First-principles data

Q: What does r2SCAN-D4//ωB97X-D3(BJ) give for the gas-phase protolysis MoH2Cp2 + HI → MoH2CpI + CpH (remark: the same calculation in ωB97M-V missed its lab check on activation energies; the saddle lies below the separated products)?
A: The activation enthalpy ΔH‡ at 298 K for the singlet pathway from isolated reactants is 68.4 kJ/mol.

Q: What does r2SCAN-D4//ωB97X-D3(BJ) give for the gas-phase reaction MoCl5 + SiH(OSiH3)3 → MoHCl4 + SiCl(OSiH3)3 (second reactant: a molecular model of a hydride; surface modeled: silica) (remark: not checked against measurements)?
A: The ΔH‡ (298 K, doublet path, vs. separated reactants) is 31.2 kJ/mol.

Task: estimate the ωB97M-V//PBE0-D3(BJ) result for the gas-phase reaction CoF2 + SiH4 → CoHF + SiH3F (remark: not checked against measurements; oxidative addition wasn't searched).
Answer: one-step enthalpic barrier at 298 K, measured from the isolated reactants 18.9 kJ/mol, Gibbs free energy of activation at 298 K and 1 bar (one step, relative to separated reactants) 53 kJ/mol, Gibbs free energy of activation at 500 K and 1 bar (one step, relative to separated reactants) 77 kJ/mol and Gibbs free energy of activation at 700 K and 1 bar (one step, relative to separated reactants) 102 kJ/mol

Task: estimate the ωB97M(2)//PBE0-D3(BJ) result for the gas-phase reaction PH2(NEtMe) → PH + HNEtMe (remark: not checked against measurements; the products need a change of spin).
Answer: one-step enthalpy of the transition state relative to the reactants at 298 K 214.7 kJ/mol